Calculated properties

Compound; System; Theory; Remark; Fraction of carriers in layer 3 from the bottom at an electron density of 1×10¹³ cm⁻²; Fraction of carriers in layer 4 from the bottom at an electron density of 1×10¹³ cm⁻²; Fraction of carriers in layer 1 from the bottom at an electron density of 3×10¹³ cm⁻²; Fraction of carriers in layer 2 from the bottom at an electron density of 3×10¹³ cm⁻²; Fraction of carriers in layer 3 from the bottom at an electron density of 3×10¹³ cm⁻²; Fraction of carriers in layer 4 from the bottom at an electron density of 3×10¹³ cm⁻²
a 4-layer stack of WSe2 in AbA BcB AbA BcB stacking; sites lettered from the bottom, anions in capitals, doped by two symmetric gates, carriers at 300 K, atoms held fixed; rev-vdW-DF2 with spin-orbit coupling; not checked against measurements; 0.37; 0.16; 0.25; 0.24; 0.31; 0.20
few-layer MoSe2 (N = 4, stacking order AbA BcB AbA BcB); stacking written from the bottom layer up, anion sites capitalized, field-effect doping with two symmetric gates, 300 K electronic temperature, no relaxation upon doping; rev-vdW-DF2; not checked against measurements; 0.37; 0.15; 0.23; 0.26; 0.32; 0.19